Computed values

Crystal  Symmetry  Theory  Result
Sr3BiO6  R-3, No. 148  r2SCAN  net magnetization 0.071 T; P(E_F) -100 %
Cs5(AsO4)F2  Amm2, No. 38  r2SCAN+rVV10  E above hull 49 meV per atom; cohesive energy 3.88 eV atom⁻¹; mass per unit volume 4.74 g/cm^3